Formula & System & Theory & Remark & Direction-averaged optical permittivity \\
\hline
m-ZrO$_{2}$ (space group P21/c) with substitutional V at 6.25% of cation sites and N at 3.12% of anion sites & stress-free, one quasi-random Zr30V2O62N2 cell & PBEsol & not checked against measurements & 5.52 \\
monoclinic (P21/c) HfO2 with Al on 12.5% of the cation sites and W on 6.25% of the cation sites & stress-free, one quasi-random Hf26Al4W2O64 cell & HSE06 & not checked against measurements & 4.25 \\
Hf$_{0.5}$Zr$_{0.5}$O$_{2}$ (polar orthorhombic, No. 29) doped with La on 6.25% of cation sites and H on 3.12% of anion sites & stress-free, one quasi-random Hf15Zr15La2O62H2 cell & HSE06 & not checked against measurements & 4.55 \\
Hf$_{0.5}$Zr$_{0.5}$O$_{2}$, tetragonal, S.G. P42/nmc, cation sites 9.38% Ga and 9.38% P & stress-free, one quasi-random Hf13Zr13Ga3P3O64 cell & HSE06 & not checked against measurements; the tetragonal cell is distorted, and is tetragonal only on average & 4.32 \\
tetragonal (P42/nmc) HfO2 with Gd on 12.5% of the cation sites and F on 6.25% of the anion sites & stress-free, one quasi-random Hf28Gd4O60F4 cell & r2SCAN & not checked against measurements; the tetragonal cell is distorted, and is tetragonal only on average & 4.53 \\
ZrO$_{2}$, tetragonal, S.G. P42/nmc, cation sites 3.12% Sr and 6.25% Nb & stress-free, one quasi-random Zr29Nb2SrO64 cell & HSE06 & not checked against measurements; the tetragonal cell is distorted, and is tetragonal only on average & 4.74 \\
tetragonal (P42/nmc) Hf0.5Zr0.5O2 with Ag on 6.25% of the cation sites and compensating vacancies on 4.69% of the O sites & stress-free, one quasi-random Hf15Zr15Ag2O61 cell & PBEsol & not checked against measurements; the tetragonal cell is distorted, and is tetragonal only on average & 5.29 \\
Al-doped polar orthorhombic ZrO$_{2}$ (Pca2₁) with Al on 12.5% of cation sites and charge-compensating vacancies on 3.12% of O sites & (001) film at +2% biaxial strain, one quasi-random Zr28Al4O62 cell & PBEsol & not checked against measurements; the polar phase is strongly distorted; a more distorted form of the stress-free polar phase is lower & 5.18 \\
tetragonal (P42/nmc) Hf0.5Zr0.5O2 with Eu on 12.5% of the cation sites and compensating vacancies on 3.12% of the O sites & stress-free, one quasi-random Hf14Zr14Eu4O62 cell & LDA & not checked against measurements; the tetragonal cell is distorted, and is tetragonal only on average; nearer to cubic than to tetragonal & 5.26 \\
Hf$_{0.5}$Zr$_{0.5}$O$_{2}$, tetragonal, S.G. P42/nmc, cation sites 6.25% Ba and 6.25% W & stress-free, one quasi-random Hf14Zr14Ba2W2O64 cell & r2SCAN & not checked against measurements; the tetragonal cell is distorted, and is tetragonal only on average & 4.90 \\
ZrO$_{2}$, tetragonal, S.G. P42/nmc, cation sites 6.25% Ca and 6.25% Mo & stress-free, one quasi-random Zr28Ca2Mo2O64 cell & PBEsol & not checked against measurements; the tetragonal cell is distorted, and is tetragonal only on average & 5.59 \\
monoclinic (P21/c) Hf0.5Zr0.5O2 with Al on 12.5% of the cation sites and Mo on 6.25% of the cation sites & stress-free, one quasi-random Hf13Zr13Al4Mo2O64 cell & r2SCAN & not checked against measurements & 4.73 \\
ZrO$_{2}$ (polar orthorhombic, No. 29) doped with V on 3.12% of cation sites and N on 1.56% of anion sites & stress-free, one quasi-random Zr31VO63N cell & PBEsol & not checked against measurements & 5.63 \\
monoclinic (P21/c) Hf$_{0.5}$Zr$_{0.5}$O$_{2}$ with Gd on 6.25% and Ge on 3.12% of cation sites and compensating vacancies on 1.56% of O sites & stress-free, one quasi-random Zr15Hf14Gd2GeO63 cell & LDA & not checked against measurements & 5.05 \\
Ba/W co-substituted HfO$_{2}$ (monoclinic, P21/c) with cation fractions of 3.12% and 3.12%, respectively & stress-free, one quasi-random Hf30BaWO64 cell & PBEsol & not checked against measurements & 5.07 \\